Calculated properties

the Σ83 (992)[1-10] symmetric tilt grain boundary in bcc Ta was studied in DFT (r2SCAN) (remark: may depend on the cell's size), where its shortest tantalum-tantalum distance equals 2.57 Å. Within rev-vdW-DF2, Ta6Zn7 [R-3m] is found to have a closest Ta–Ta separation of 2.494 Å, a minimum Ta-Zn distance of 2.809 Å and a closest Zn–Zn separation of 2.475 Å. Ta at the Σ13 (431)[-111] symmetric tilt grain boundary in bcc Mo (substituting for Mo, 3.95 solute atoms per nm²) was studied in DFT (r2SCAN), where its shortest tantalum-tantalum distance equals 2.73 Å, its minimum Ta-Mo distance equals 2.76 Å, its QTAIM (Bader) atomic charge of the Ta solute equals 0.57 e and its dilation normal to the GB plane relative to the clean GB equals 0.03 Å.